According to r²SCAN+rVV10, the (110) surface plane of Zn5(NO3)2(OH)8·2H2O (C2/m) has a surface formation energy of 0.5 J m-2. At the DFT (PBEsol) level, the (11-22) surface of Ti5Pt3 (P63/mcm) shows a surface formation energy of 2.2 J m-2. At the r2SCAN meta-GGA level, the (100) surface plane of Cu9Zn2Si2 (I-43m) shows a surface formation energy of 1.5 J m-2. At the DFT (PBEsol) level, the (001) surface plane of TiMoC2 (I41/amd) shows a surface formation energy of 1.5 J m-2. According to r²SCAN+rVV10, the (11-23) surface plane of Y4Rh3PtBiTe3 (R3m) has a surface formation energy of 1.3 J m-2. According to r2SCAN meta-GGA, the (121) surface plane of BeSiB2As4 (I-4) has a surface formation energy of 1.2 J m-2. At the r2SCAN meta-GGA level, the (110) surface plane of ZnBeS2 (Cm) shows a surface formation energy of 0.7 J m-2. According to r²SCAN+rVV10, the (11-1) surface plane of KSb3S5 (P21/c) has a surface formation energy of 0.2 J m-2. According to r²SCAN+rVV10, the (103) surface of Ac2O2Te (I4/mmm) has a surface formation energy of 0.8 J m-2. According to r2SCAN meta-GGA, the (110) surface plane of Ta7Mo2Ga3 (P42/mmc) has a surface formation energy of 2.3 J m-2. At the r2SCAN meta-GGA level, the (121) surface of NaPtAlO4 (Imma) (remark: may be polar) shows a surface formation energy of 1.5 J m-2. At the r2SCAN meta-GGA level, the (10-1) surface plane of Mo3O6F2 (P2/m) (remark: perhaps lowered by a distortion) shows a surface formation energy of 0.7 J m-2. At the r2SCAN meta-GGA level, the (100) surface plane of Lu2MgO4 (Fd-3m) (remark: may be polar) shows a surface formation energy of 1.7 J m-2. According to r2SCAN meta-GGA, the (0001) surface plane of Ho6WO12 (R-3) has a surface formation energy of 0.9 J m-2. At the r²SCAN+rVV10 level, the (011) surface plane of Na4AgAlTe4 (Pbca) (remark: perhaps lowered by a distortion) shows a surface formation energy of 0.4 J m-2. According to r2SCAN meta-GGA, the (101) surface plane of BaAgP3 (P212121) (remark: perhaps lowered by a distortion) has a surface formation energy of 0.5 J m-2. According to DFT (PBEsol), the (01-14) surface of Ni4Be5Si2 (P-3m1) (no spin) has a surface formation energy of 2.2 J m-2. According to r²SCAN+rVV10, the (10-1) surface plane of HgGeS (P21/m) has a surface formation energy of 0.3 J m-2. At the r2SCAN meta-GGA level, the (101) surface plane of BaSrAg2O4 (P4/mmm) shows a surface formation energy of 0.8 J m-2. According to r²SCAN+rVV10, the (0001) surface plane of Bi2Sb2Te (R-3m) (remark: perhaps lowered by a distortion) has a surface formation energy of 0.5 J m-2. At the r2SCAN meta-GGA level, the (021) surface plane of SmAcBe2O5 (Cc) shows a surface formation energy of 1.2 J m-2. According to r²SCAN+rVV10, the (100) surface plane of chalcopyrite MgSnAs2 has a surface formation energy of 0.8 J m-2. At the r2SCAN meta-GGA level, the (103) surface plane of TaNbN2 (Pm) shows a surface formation energy of 2.9 J m-2. At the r²SCAN+rVV10 level, the (010) surface plane of Nb2I5Br (Pmmn) shows a surface formation energy of 0.1 J m-2.